HSE06-D3(BJ) on r2SCAN+rVV10 geometries predicts that one NO molecule on H-terminated porous monolayer h-BN (free-standing, ten-atom two-fused-ring pore, 8 rim atoms with one H each) (the relaxed defect's two sides differ, and one is called the upper) (remark: r2SCAN+rVV10 missed its lab check on the few such cases measured) has an adsorption energy (in its physisorption well on the way out below, negative if bound) of -0.140 eV and an adsorption energy (in its physisorption well on the upper side on the way in, negative if bound) of -0.119 eV. rev-vdW-DF2//r2SCAN+rVV10 predicts that the reaction InCl(g) → InCl* (adsorption of a growth species) on clean GaAs(111)B-2×2 (1.66 nm² cell) (remark: not checked against measurements; a bond of the slab itself opens) has an energy of adsorption (negative when energetically favourable) of -0.59 eV. RPBE//r2SCAN+rVV10 predicts that the reaction Sb2(g) → Sb2* (adsorption of a growth species) on adsorbate-free AlAs(110) (1.36 nm² cell) (remark: not checked against measurements) has a binding energy of the adsorbate (negative if bound) of -1.03 eV. HSE06-D3(BJ) on r2SCAN+rVV10 geometries gives one N2 molecule on free-standing pristine graphene (remark: r2SCAN+rVV10 missed its lab check on the few such cases measured) a ΔE_ads in the physisorption well (negative when bound) of -0.122 eV.